compound; symmetry; functional; remark; GaN–GaP mixing energy (P63mc endmembers as reference) [meV/atom]
Ga2PN; #156; PET-OMAD-S (machine-learned potential); doubtful: the cell and its end members may not have kept one structure; 253.8